Simulation summary

MgLaPd₂Al (space group #119)
functional: PBEsol
formation energy from the elements: -0.7 eV per atom

ScZr3Al2 (space group P-4m2)
functional: MS0
formation energy from the elements: -0.2 eV per atom

AgCuZnSiTe₄ (space group #82)
functional: PET-MAD-S 1.6 (machine-learned potential)
formation energy from the elements: -0.2 eV per atom

Mg₂SiO₄ (space group #74)
functional: PBEsol
formation energy from the elements: -2.8 eV per atom
lab value: Mg2SiO4 (forsterite, Pnma): formation enthalpy -2170.4 kJ/mol (298.15 K)